DFT results

Task: estimate the HSE06 (relaxed in HSE06) + transition-state theory with r2SCAN prefactors result for an O vacancy in amorphous In-Ga-Zn oxide (In:Ga:Zn = 3:1:1) (168-atom sample no. 1) (remark: a learned potential made the glass; not checked against measurements).
Answer: log10 of the frequency factor D0 for diffusion in cm²/s, charge +2, 100–400 °C -0.5

Task: estimate the ωB97X-D3(BJ) result for the product complex of the vapor-phase ligand redistribution W(CH₃)₃F₃ + Al(CH₃)₃ → W(CH₃)₄F₂ + Al(CH₃)₂F (multiplicity = 1).
Answer: molar entropy at 298 K and 1 bar referenced to the isolated reactants -204.3 J/(mol K), r(F–Al) for the extra bond linking the two reactants 1.81 angstrom, Mayer bond order (MBO) of the additional F–Al bond linking the reactants 0.62 and Hirshfeld charge of the first reactant fragment -0.01 e

Q: What does r2SCAN-D4//ωB97X-D3(BJ) give for the gas-phase dissociative ionization e⁻ + InCl2(hmds) → InCl(hmds)⁺ + Cl + 2 e⁻ (hmds: bis(trimethylsilyl)amido) (remark: not checked against measurements)?
A: The thermodynamic threshold (T = 0 K) is 10.47 eV.

Q: What does r2SCAN+rVV10 give for the reaction Si-O + H2 → Si-H + H-O of one molecule with one Si-O bond in a-SiO₂ (normal density, bond-switching model) (attack on Si bonded to 4 O, cleaving one typical 1.62 Å bond to O that bridges 2 Si at 127°) (remark: the glass is a bond-switching model)?
A: The ZPVE contribution to the reactant-complex energy (w.r.t. the infinitely separated molecule and glass) is 0.07 eV, the ZPE correction to the TS energy (relative to the gas-phase molecule and the empty glass) is 0.14 eV and the change in zero-point energy on reaction (from the free molecule and the empty glass) is 0.25 eV.

Q: What does hybrid DFT (HSE06) give for the point defect Pt_Li in ferroelectric TaLiO₃ [R3c, #161]?
A: The nearest-neighbour Pt–O distance, charge state +3 is 1.99 angstrom, the Pt displacement from the ideal lattice site, charge state +3 is 0.31 angstrom, the nearest-neighbour Pt–O distance, charge state +1 is 2.04 angstrom, the Pt displacement from the ideal lattice site, charge state +1 is 0.27 angstrom, the nearest-neighbour Pt–O distance, charge state -1 is 1.99 angstrom and the Pt displacement from the ideal lattice site, charge state -1 is 0.84 angstrom.

Task: estimate the rev-vdW-DF2 result for CHCHNH on Al-terminated Ni₂Al₃(101̄1).
Answer: minimum adsorbate–surface C–Al distance 2.06 angstrom, minimum adsorbate–surface N–Al distance 1.93 angstrom, intramolecular C–H bond length of the adsorbed species 1.10 angstrom, length of the C–C bond in the adsorbed state 1.41 angstrom, intramolecular C–N bond length of the adsorbed species 1.34 angstrom and intramolecular N–H bond length of the adsorbed species 1.02 angstrom

Q: What does r2SCAN+rVV10 give for the reaction Si-C + H2S → Si-SH + H-C of one molecule with one Si-C bond in amorphous Si₄₀O₄₀N₁₈C₁₀H₁₄ cell representing SiOCN with 11 at.% H (at one 1.98 Å bond picked for a low transition state and for a low product, with the attacked Si bonded to 2 O, 1 N and 1 C, and the leaving C to 2 H and 2 Si at angles of 97°, 109° and 140° to the bond, in the product) (remark: the glass is a bond-switching model)?
A: The Si(attacked)–C(leaving) distance is 3.51 angstrom, the internuclear distance r between the attacked silicon and the sulfur of the attacking molecule is 2.14 angstrom, the separation between the incoming molecule's S and the transferred H is 2.55 angstrom and the C···H distance (leaving atom to transferred atom) is 1.09 angstrom.

Q: What does PBEsol on HSE06 geometries give for the point defect Pd_Si in β-Si₃N₄ [P6₃/m, #176] (charge 0, spin 1, about C1 symmetry, nucleus: Si with 4 N at 1.68 to 1.74 Å, 3.07 Å from the atom with the most spin) (remark: the ground state is unsure)?
A: The net unpaired spin inside the atomic Voronoi polyhedron is 0.015 electrons.

Task: estimate the LDA on r2SCAN+rVV10 geometries result for an orthorhombic (Pca2_1) ZrO₂(001) ferroelectric capacitor with Pt(110) electrodes at zero bias (8 cation planes thick, fcc Pt strained to fit the film, abrupt single-domain model, polarization counted from cubic fluorite, polarized from bottom to top, with one O moved from the film's outermost layer into the electrode at the top interface, one per 80 Å², neutral cell) (remark: the same calculation in r2SCAN+rVV10 missed its lab check; the electrode is strained by up to 5.3%; an electrode reconstructed; the defect may be spread over several sites; includes a change in the film far from the defect).
Answer: ΔE for O transfer (film → electrode) 2.88 eV

Task: estimate the hybrid DFT (HSE06) result for Al on Ge's site next to Si on Ge's site in rutile GeO2 [P42/mnm] (charge 0, spin 1/2, about Cs symmetry, nucleus: O with 1 Si at 1.78 Å and 2 Ge at 1.89 to 1.95 Å, 2.54 Å from the atom with the most spin, mean of 2 alike).
Answer: ¹⁷O Fermi contact term -3.21 MHz, A_dip(¹⁷O) (A∥ = A_iso + 2A_dip) -5.52 MHz, ¹⁷O CQ 6.96 MHz, asymmetry parameter of the electric-field-gradient (EFG) tensor 0.03, net unpaired spin inside the atomic Voronoi polyhedron 0.028 electrons and s contribution to the site's PAW-sphere spin magnetisation 0.001 electrons

Q: What does transition-state theory on PBEsol with r2SCAN+rVV10's prefactor give for an isolated Ge adatom on Rh(100) (remark: the same calculation in r2SCAN+rVV10 missed its lab check on barriers; the prefactor is assumed, and may be tenfold off)?
A: The surface exchange rate per path for the adatom at 25 °C is 9.3e-12 s⁻¹, the surface exchange rate per path for the adatom at 100 °C is 5.4e-07 s⁻¹, the surface exchange rate per path for the adatom at 250 °C is 0.14 s⁻¹ and the surface exchange rate per path for the adatom at 400 °C is 150 s⁻¹.

Q: What does harmonic transition-state theory on r2SCAN+rVV10//rev-vdW-DF2 give for the reaction Si3H8* → SiH3SiHSiH3* + H* on Ni-terminated δ-Ni2Si(100) (axes b < a < c) precovered with 5.7 CO per nm² (1.05 nm² cell) (remark: the same calculation in rev-vdW-DF2 missed its lab check on clean surfaces' barriers; the layer rearranges into a higher form than its reference, and a lower one may exist; an adsorbate has partly split)?
A: The log10 of the backward rate constant in site⁻¹ s⁻¹ at 300 °C and unit coverages is 3.8.

Task: estimate the HISS result for a nearest-neighbor Au_Si–Se_Si pair in Si-I (spin-polarized, total moment 1 μB at charge state 0 and 0 μB at charge state -1) (remark: this method missed its lab check).
Answer: acceptor level (-/0) above Ev 1.18 eV and acceptor level (-/0) below Ec 0.24 eV

Task: estimate the DFT (r2SCAN) result for an In atom (neighbours O at 2.11, 2.11, 2.18, 2.18, 2.19 and 2.27 Å; nearest metal Zn at 3.10 Å) in amorphous In-Zn oxide (In:Zn = 1:2) (defect-free, quenched sample 3) (remark: not checked against measurements; a learned potential made the glass).
Answer: initial-state contribution to the In 1s binding energy shift from the average over In atoms in the defect-free film -0.56 eV

Task: estimate the r2SCAN+rVV10 result for a rearranged form of bare monoclinic ZrO2(001), after adsorbing 0.9 HBr per nm² (1.07 nm² cell) (remark: from a provisional projection).
Answer: initial-state average ICOHP of the back bonds to O left unbroken, for surface Zr that gains 1 added Br neighbors -4.78 eV and ⟨ICOHP⟩ of intact Zr–O backbonds, after modification, surface Zr with 1 added Br -4.35 eV

Task: estimate the RPBE on r2SCAN+rVV10 geometries result for a zero-bias junction of FE Hf₀.₅Zr₀.₅O₂(001) (Pca2_1) with Ti-terminated TiN(111) on both sides (tFE = 8 cation layers, ordered cations, B1-TiN strained to the FE lattice, abrupt monodomain model, P vs. cubic fluorite) (remark: the same calculation in r2SCAN+rVV10 missed its lab check; includes any change in the interface's bonding).
Answer: electron barrier with polarization pointing away from the electrode minus that with it pointing toward the electrode 0.50 eV

Q: What does PBEsol ΔSCF on r2SCAN+rVV10 geometries give for an O atom (bonded to C, and to In of the surface; accepting an H bond from O) of intact adsorbed hexafluoroacetylacetone (enol) on In₂O₃(111) (bixbyite, clean surface) (at a coverage of 0.56/nm²) (remark: its lab check passed, but had no case like this)?
A: The EB(O 1s) (adsorbate-free surface E_vac = 0, calibrated to one experimental line) is 536.78 eV and the oxygen 1s core-electron binding energy shift (ΔCEBE) from the same level in the substrate is 1.68 eV.

Q: What does transition-state theory with Eckart tunneling on PW6B95-D3(BJ)//ωB97X-D3(BJ) give for the gas-phase oxidative addition of HF to RhCl(CO) to form RhHClF(CO) (remark: the same calculation in ωB97M-V missed its lab check on rates; needs a change of spin, so may be far slower; another path, which needs no crossing of spins, may set the rate; may be far slower at low pressure)?
A: The log10(k∞/cm³ molecule⁻¹ s⁻¹) at 100 °C on the singlet surface is -19.8, the log10(k∞/cm³ molecule⁻¹ s⁻¹) at 200 °C on the singlet surface is -18.2, the log10(k∞/cm³ molecule⁻¹ s⁻¹) at 300 °C on the singlet surface is -17.2 and the log10(k∞/cm³ molecule⁻¹ s⁻¹) at 400 °C on the singlet surface is -16.4.

Q: What does ωB97M-V//ωB97X-D3(BJ) give for the gas-phase oxidative addition of CH₃CH₂I to IrH(CO)₃ to form IrH(C₂H₅)I(CO)₃ (remark: this method missed its lab check on activation energies; backside and radical paths weren't searched)?
A: The enthalpy of activation at 298 K (singlet pathway, from separated reactants) is 110.1 kJ mol⁻¹.

Task: estimate the PBEsol on r2SCAN geometries result for rhodium impurity atoms dissolved in RuSi [Pm3̄m, #221] (chemical potentials bounded by the elemental phases or spontaneous vacancy formation, competing compounds not considered) (remark: the same calculation in r2SCAN missed its lab check; this route is in doubt).
Answer: Q (V_Ru mechanism, equilibrium, Ru-rich, from the most stable site) 5.40 eV, Ru-rich equilibrium activation enthalpy of diffusion via V_Si, with its most stable site as the zero of energy 3.75 eV, Si-rich equilibrium activation enthalpy of diffusion via V_Ru, with its most stable site as the zero of energy 4.48 eV and Q (V_Si mechanism, equilibrium, Si-rich, from the most stable site) 6.51 eV

Task: estimate the harmonic transition-state theory on r2SCAN+rVV10//rev-vdW-DF2 result for the reaction Ru(Me-amd)2(CO)2* → Ru(Me-amd)2(CO)* + CO* on Ru(0001) precovered with 5.0 H per nm² (1.59 nm² cell, Me-amd: N,N'-dimethylacetamidinate) (remark: the same calculation in rev-vdW-DF2 missed its lab check on clean surfaces' barriers; the search may have missed a lower arrangement of the layer; may be too fast, as any rise to the separated fragments isn't counted).
Answer: 200 °C forward rate constant, log10(k/s⁻¹) 10.6, 300 °C forward rate constant, log10(k/s⁻¹) 11.1 and 400 °C forward rate constant, log10(k/s⁻¹) 11.5

Task: estimate the r2SCAN+rVV10 result for an isolated Cu adatom on Al(111) with 25% Ta in the top layer (remark: not checked against measurements; the adatom is metastable, as it's lower once it enters or rearranges the surface; the added element's arrangement is assumed).
Answer: lowest hopping diffusion barrier 0.274 eV

Task: estimate the DD-RSH-CAM result for interstitial Ag in In4AsP3 [P-43m] (an ordered alloy).
Answer: nearest-neighbour Ag–P distance, charge state +1 2.61 angstrom

Q: What does LAK ΔSCF on r2SCAN geometries give for an O atom (neighbours Ga at 1.89 Å (which has 4 O), Ga at 1.97 Å (4 O), In at 2.23 Å (6 O), In at 2.43 Å (5 O); 3.97 Å from the defect) at an O vacancy (charge +2; the missing O was bonded to 2 In and 2 Ga; nearest metals Ga at 2.0 Å, Ga at 2.1 Å, In at 2.6 Å, In at 2.7 Å and In at 3.6 Å) in amorphous In-Ga-O with In:Ga = 3:1 (remark: not checked against measurements; a learned potential made the glass; without the cell's charged background, about 0.2 eV higher per unit of positive charge)?
A: The O 1s core-level binding energy shift relative to the O average in the defect-free film is 1.08 eV.